First-principles data

Bi₃Sc₄Se (space group Cmmm, orthorhombic); r²SCAN; resistivity at 300 K: 33.0 μΩ cm